Computed values

With TM, we obtain for a sheet of WSTe an E$_{vac}$ − E$_{VBM}$ of 5.00 eV. Calculations on a (100) slab of Pd$_5$Se [C2/m, no. 12] (3.8 Å thick film) with r2SCAN+SOC yield an average DOS within approximately ±0.2 eV of the Fermi level of 1.330 states/eV per atom. Calculations on Pt$_3$NiNb$_4$Si$_8$ [I$\bar{4}$2m, no. 121] with r2SCAN yield a ΔE$_f$ of -0.55 eV atom⁻¹. With PBEsol, we obtain for rhodium incorporated on the iridium sublattice (site 2 of 3) in Ir$_5$V$_3$ [Amm2, no. 38] (sublattice concentration 1/20) a ΔE$_{sub}$ of 0.15 eV. With HSE06, we obtain for a neutral vacant sulfur site (site 1 of 3) in W$_3$NbS$_3$Se$_5$ [P3m1, no. 156] (36-atom supercell) an average DOS within approximately ±0.4 eV of the Fermi level of 0.235 states/eV per atom. With BEEF-vdW, we obtain for a (110) slab of ordered Ta$_2$W$_{2.5}$Mo$_{0.5}$ [P4/mmm, no. 123] (9.0 Å thick film) a work function of 4.88 eV. Calculations on Bi$_2$Mg$_2$Ca [Fmmm, no. 69] with revTPSS yield an average DOS within approximately ±0.4 eV of the Fermi level of 0.152 states/eV per atom. Calculations on the (001) surface of CaPd4Ge2 [P42/mnm] (5.8 Å film) with HSE06 yield a theoretical energy gap of 0.00 eV. With SevenNet-l3i5 (machine-learned potential), we obtain for F substituting for O (next to 2 Nb) in NaBa3Nb2O9 [P-3m1] (1 in 18) a ΔE$_{sub}$ of -3.38 eV. Calculations on a (010) slab of Ta$_2$CaO$_6$ [C2/m, no. 12] (7.6 Å thick film) with mBEEF yield an E$_{vac}$ − E$_{VBM}$ of 6.94 eV. With AM05, we obtain for a neutral vacant nickel site (next to 3 Ge, 5 Ni, 3 Ru and 3 Si) in Ni$_5$Ru$_2$Ge$_2$Si$_2$ [P3m1, no. 156] (33-atom supercell) an average DOS within approximately ±0.4 eV of the Fermi level of 0.624 states/eV per atom. With rev-vdW-DF2, we obtain for a neutral vacant selenium site (site 2 of 8) in ordered Cd$_{0.875}$Zn$_{0.125}$Se [Cm, no. 8] (supercell size: 32 atoms, reference: pure elements) (remark: doubtful: it includes the strain energy of another functional's geometry) a formation enthalpy of 2.35 eV.